First-principles data

r²SCAN run on GaLaTe2 (R-3m, rhombohedral) finished: density = 5.54 g/cm³, E_compound − E_competing phases = 143 meV atom⁻¹, cohesive energy = 3.97 eV atom⁻¹
r2SCAN+rVV10 run on Zn2HgTe3 (Cc, monoclinic) finished: density = 6.57 g/cm³, E_compound − E_competing phases = 4 meV atom⁻¹, cohesive energy = 2.34 eV atom⁻¹
r²SCAN run on Ga4SnO8 (C2/m) finished: density = 5.81 g/cm³, E_compound − E_competing phases = 10 meV atom⁻¹, cohesive energy = 4.90 eV atom⁻¹
r²SCAN run on Hg3Pd2Ba3 (Cmcm, orthorhombic) finished: density = 8.47 g/cm³, E_compound − E_competing phases = 6 meV atom⁻¹, cohesive energy = 2.58 eV atom⁻¹, electronic DOS g(E_F) = 0.59 per eV per atom
r2SCAN+U run on V5Li7O12 (C2/m, monoclinic) finished: density = 3.92 g/cm³, E_compound − E_competing phases = 17 meV atom⁻¹
r²SCAN run on YNbSi (P4/nmm) finished: density = 5.57 g/cm³, E_compound − E_competing phases = -36 meV atom⁻¹, cohesive energy = 5.79 eV atom⁻¹, electronic DOS g(E_F) = 0.35 per eV per atom
r²SCAN run on tantalum hemicarbide (Pbcn, orthorhombic) finished: density = 15.02 g/cm³, E_compound − E_competing phases = 51 meV atom⁻¹, cohesive energy = 8.49 eV atom⁻¹, electronic DOS g(E_F) = 0.28 per eV per atom [experimental value: Ta2C (P-3m1): density 15.1 g/cm³ (298 K); Ta2C (hexagonal): cohesive energy 8.58 eV per atom (atomization energy from thermochemical data at 298 K)]
r2SCAN+rVV10 run on Ge2Se3 (R-3m, rhombohedral) finished: density = 5.74 g/cm³, E_compound − E_competing phases = 75 meV atom⁻¹, cohesive energy = 3.45 eV atom⁻¹, electronic DOS g(E_F) = 0.44 per eV per atom